Calculated properties

With DD-r2SCAN, we obtain for a complex of As replacing Ge and an O vacancy in rutile germanium dioxide (space group P42/mnm, #136) (ground-state structure at each charge state q) (remark: its two charges lie on unlike sites or axes; not checked against measurements) a transition level above valence band (+1/-1) of 4.41 eV, a pressure coefficient of the transition level's height above the valence band (+1/-1) of 10 meV/GPa and a pressure coefficient of the transition level's depth below the conduction band (+1/-1) of 43 meV/GPa.

With HSE06 (relaxed in HSE06), we obtain for interstitial O in amorphous In-Ga-Zn oxide (In:Ga:Zn = 2:1:3) (at a site where it rests at charge 0 as a peroxide ion, with O bonded to Zn at 1.95 Å, Zn at 2.13 Å, In at 2.24 Å, and O bonded to Zn at 2.02 Å, Ga at 2.16 Å, Zn at 2.47 Å) (remark: a learned potential made the glass; not checked against measurements, and a related check on crystals missed; one site in one model; includes a lasting rearrangement of the glass) a transition level above valence band (0/-2) of 1.65 eV.

With G₀W₀@r2SCAN + r2SCAN+rVV10 relaxation energies, we obtain for the H interstitial in 2H-tungsten disulfide (space group P63/mmc, #194) (remark: a charge may not be stable; not converged with the cell's size; not checked against measurements) a transition level above valence band (+1/0) of 1.02 eV and a transition level above valence band (0/-1) of 1.22 eV.

With HSE06, we obtain for a carbon–silicon divacancy in 3C-silicon carbide (ground-state structure at each charge state q) (remark: not checked against measurements) a transition level above valence band (0/-1) of 2.11 eV, a pressure coefficient of the transition level's height above the valence band (0/-1) of 2 meV/GPa and a pressure coefficient of the transition level's depth below the conduction band (0/-1) of -4 meV/GPa.